Calculated properties

bare Si₀.₅Ge₀.₅(100) slab with surface dimers buckled in a p(2 × 2) pattern, surface Si atom (bonded to Si and 2 Ge, and to I of the adsorbate; 0.7 Å below the adsorbate-free surface's top heavy atom) beside intact adsorbed SiH2I2, areal coverage of 0.82 per square nanometer; r²SCAN on r²SCAN+rVV10 geometries (remark: one random arrangement of the alloy; at best metastable, as a reacted form is lower); Si Bader charge (ground state) 0.08 e; q_Bader(Si) with the core hole (hole charge included) -0.62 e
the gas-phase abstraction B(CH3)3 + O → B(CH2)(CH3)2 + OH; ωB97X-D3(BJ); triplet-path activation entropy from the free reactants (298 K, 1 bar) -110.3 J/(mol K); ΔZPE‡ relative to separated reactants (triplet path) -13.7 kJ mol⁻¹
an O vacancy near the interface of SiO2 on the polar faces of Al0.25Ga0.75N, 5.8 Å into the amorphous SiO2 from interface 2, the N face, (000-1), of Al0.25Ga0.75N against SiO2, at a site bonded to 2 Si; HISS (remark: one site in one model; shallow levels aren't counted; a nearby site is lower; a lower state of another sort isn't counted); preferred charge state in the p-type limit (Fermi level at the Al₀.₂₅Ga₀.₇₅N VBM) 2 e; q (EF at Al₀.₂₅Ga₀.₇₅N CBM) 0.00 e
hydroxylated m-HfO₂(1̄11) slab with 2.3 singly coordinated and 2.3 bridge-bonded OH groups per nm² of surface, surface Hf atom (bonded to 6 O, and to C of the adsorbate; 1.6 Å below the adsorbate-free surface's top heavy atom) beside the adsorbed product of the step O-H* + AlMe3 → O-AlMe2* + CH4, areal coverage of 0.76 per square nanometer; PBEsol ΔSCF on r²SCAN+rVV10 geometries (remark: its lab check passed, but had no case like this; its calibration, in a metal, may not carry over; the product may have lower forms; less sure for a transition metal in a compound); Hf 4f7/2 BE (vs. E_vac of the adsorbate-free surface, one-point calibration to experiment) 21.17 eV
amorphous oxide of Ga and Zn in the atomic ratio 1:2, O atom (bonded to 2 Ga and 1 Zn at 1.85 to 1.95 Å), quenched structure 7, no defects; HSE06 on r²SCAN geometries (remark: such values missed their lab check; a learned potential made the glass); ¹⁷O NMR quadrupolar coupling parameter C_Q 6.20 MHz
amorphous oxide of Ga and Zn in the atomic ratio 2:1, Zn atom (neighbours O at 1.93, 1.94, 1.99 and 2.05 Å; nearest metal Zn at 2.68 Å; 2.5 Å from the defect) at interstitial H (charge +1; as a hydroxyl; nearest metals Ga at 2.4 Å, Zn at 2.5 Å, Ga at 2.6 Å, Ga at 3.0 Å and Ga at 3.1 Å); r²SCAN ΔSCF (remark: not checked against measurements; a learned potential made the glass; without the cell's charged background, about 0.2 eV higher per unit of positive charge); Zn 2p binding energy relative to the average for zinc in the defect-free film 0.13 eV
MoP (space group P-6m2), Li migration by the vacancy mechanism, on Mo's site, paired with a vacancy of Mo; DFT-r2SCAN (remark: a structure wasn't relaxed in its final electronic state); Q_Bader(Li), lowest-energy state 0.86 e; magnetic moment of the lithium atom in the minimum-energy configuration 0 μ_B; ground-state relaxation volume -0.5 Å³; closest Li-P contact in the lowest-energy structure 2.49 angstrom; closest Li-Mo contact in the lowest-energy structure 3.16 angstrom
silicon carbide (SiC) (space group F4̄3m, No. 216), N interstitial at the C-core Lomer dislocation, Burgers vector 1/2⟨110⟩, line along ⟨110⟩, glide plane (001), core structure: 5/7 ring, one defect per 12.3 Å of line; HSE06 on r²SCAN geometries (remark: the same calculation in r2SCAN missed its lab check in Si; may be much too strong, as the cell's other dislocations add to the shear; the core shifts or is rebuilt, so it depends on the defects' spacing; the crystal between the cell's cores is strongly sheared); binding energy to the dislocation in charge state 0 (positive = attractive) 3.30 eV
clean Si(001) 2×1, reaction H2S(g) → SH* + H* (dissociative adsorption) at neighbouring atoms of two dimers in one row (bare Si and bare Si), 2.36 nm² surface cell; HSE06-D3(BJ)//r²SCAN+rVV10 (remark: not checked against measurements); adsorption energy before reaction (negative if bound) -1.09 eV
Ti interstitial in a-Al₂O₃, defect charge +3, energetically preferred site of each cell, arithmetic mean over cells; DFT-r2SCAN (remark: a learned potential made the glass); q_Bader(Ti) 2.01 e; total magnetic moment 1 μ_B
aq. reaction producing HCl + SiH₂(OH)(OAsH₂) from HOCl + SiH₂(OH)(AsH₂), purely implicit solvation in pure water, undissociated molecules at 1 M; r²SCAN-D4/SMD//B3LYP-D4 (remark: checked against only a few measurements); change in Gibbs energy on reaction at 25 °C -293.2 kJ mol⁻¹
hydroxylated monoclinic ZrO2(-111), with 4.5 bridging OH per nm², Al atom (bonded to 2 C and Cl, and to 2 O of the surface) of intact adsorbed AlMe2Cl, coverage 0.75 per nm²; PBEsol ΔSCF on r²SCAN+rVV10 geometries (remark: not checked against measurements; partly dissociated, with a bond stretched by over 18%; a bond of the surface opens); Al 2p3/2 XPS chemical shift vs. gas-phase Al(CH3)2Cl (its Al bonded to 2 C and Cl) -2.76 eV
ordered Ga₀.₅Al₀.₅Sb (space group P4̄m2, No. 115), Si-for-Al substitution, ordered alloy, elemental reference states for all atomic chemical potentials; r²SCAN+rVV10 with HSE06 band edges (remark: not checked against measurements); defect formation energy at mid-gap 1.10 eV; defect charge state q (EF at midgap) 1 e
amorphous oxide of In and Zn in the atomic ratio 1:1, O atom (neighbours Zn at 1.95 Å (which has 4 O), In at 2.09 Å (5 O), In at 2.16 Å (6 O), In at 2.23 Å (5 O); 2.56 Å from the defect) at an O vacancy holding one H (charge +1; as H on metal; the missing O was bonded to 3 In and 1 Zn; nearest metals Zn at 1.8 Å, In at 2.2 Å, In at 2.3 Å, In at 2.8 Å and In at 2.9 Å); LAK on r²SCAN geometries (remark: such values missed their lab check; a learned potential made the glass); ¹⁷O NMR quadrupolar coupling parameter C_Q -1.62 MHz; EFG asymmetry parameter η 0.86
antiparallel bilayer in AbC CbA stacking made of CdCl₂ lying on HfSe₂, stacking written from the bottom layer up, anion sites capitalized, lattice mismatch fully accommodated by strain; r²SCAN+rVV10 (remark: not checked against measurements); total energy relative to the AbC AcB stacking 64.76 meV per unit cell; vertical distance between the nearest atomic planes of adjacent layers 3.718 angstrom; ΔV (top vacuum − bottom vacuum) 61.8 mV
wurtzite AlN with Si on 6.25% of the cation sites and compensating vacancies on 2.08% of the cation sites, (0001) film at -3% biaxial strain, one quasi-random Al44Si3N48 cell, uniform polarization reversal through the layered hexagonal structure; DFT (LDA) (remark: the same calculation in r2SCAN+rVV10 missed its lab check; real films switch at far lower fields); Ec,int from the path's maximum slope, forward direction 47.8 MV/cm; backward-switching intrinsic Ec, from the steepest gradient of the energy–polarization path 48.1 MV/cm
CuAu-I ordered InGaAs2 (space group P-4m2), Te on As's site, an ordered alloy, in its lowest form at each charge; DFT-HSE06 (remark: not checked against measurements); lowest principal elastic dipole moment at charge +1 and EF = Ev (positive sign: defect expands the lattice) 4.1 eV; P2 (principal elastic dipole components ordered P1 ≤ P2 ≤ P3, positive = expansive), q = +1, EF = E_VBM 6.0 eV; most positive principal value of the elastic dipole tensor for charge state +1, Fermi level pinned at the VBM (positive for an expansive defect) 7.6 eV
transgranular (lattice) diffusion of Ru in fcc Cu; RPBE (remark: the same calculation in r2SCAN missed its lab check); migration energy of the Ru–vacancy pair on Cu sites 1.22 eV
heavily Zn-doped InAlP₂ (P-4m2) with 3.12% substitution on the Al sublattice (3.4×10²⁰ cm⁻³), ordered alloy, periodically repeated neutral dopants, lattice constants fixed at the undoped r2SCAN values, no SOC; DFT-r2SCAN (remark: the same calculation in HSE06 missed its lab check); theoretical doping-induced band gap change between the host-like band edges -0.024 eV
gaseous InCl2(SMe), name: dichloro(methanethiolato)indium; G0W0@ωB97X-D3(BJ)//ωB97X-D3(BJ) (remark: not checked against measurements); binding energy of occupied level 14, counted from the highest, with levels of like energy grouped 26.2 eV
the reaction Ni(CH2CHCH2)(Cp)* → Ni(Cp)* + CH2CHCH2* on Ni-terminated δ-Ni2Si(100) (axes b < a < c) precovered with 2.9 N(CH3)2 per nm², 1.05 nm² cell; optB88-vdW//rev-vdW-DF2 (remark: the same calculation in rev-vdW-DF2 missed its lab check on clean surfaces' barriers; the layer rearranges into a higher form than its reference, and a lower one may exist; an adsorbate's ring lies on the surface, and has nearly left its metal; the surface itself rearranges); forward barrier Ea,fwd, referenced to the adsorbed reactant 0.57 eV
perovskite SrTiO3 with 1 Bi for Sr and 1 Sc for Ti in 8 formula units, one quasi-random cell, stress-free, space group R3, pseudocubic axes a ≤ b ≤ c; PBEsol on r²SCAN+rVV10 geometries (remark: not checked against measurements); mean Sr Born charge Z* parallel to a 2.58 e; avg. Sr Born effective charge (BEC, bb component) 2.58 e; avg. Sr Born effective charge (BEC, cc component) 2.58 e; mean Bi Born charge Z* parallel to a 4.52 e; avg. Bi Born effective charge (BEC, bb component) 4.52 e; avg. Bi Born effective charge (BEC, cc component) 4.52 e
H interstitial in amorphous In-Ga-Sn-O (In:Ga:Sn = 1:1:1); HISS (remark: a learned potential made the glass; not checked against measurements; in r2SCAN it would probably ionise first at some sites; a larger cell would probably lower r2SCAN's barrier at some sites); standard deviation over sites of the lowest single-hop barrier, charge -1, from H on metal to a hydroxyl 0.44 eV
aq. reaction producing H₂SO₄ + GeH(OH)₂(OSiH₃) from S(O)₂(OH)(OOH) + GeH(OH)₂(SiH₃), purely implicit solvation in pure water, undissociated molecules at 1 M; ωB97M-V/SMD//B3LYP-D4 (remark: checked against only a few measurements); change in Gibbs energy on reaction at 25 °C -476.8 kJ mol⁻¹; reaction electronic energy -481.4 kJ mol⁻¹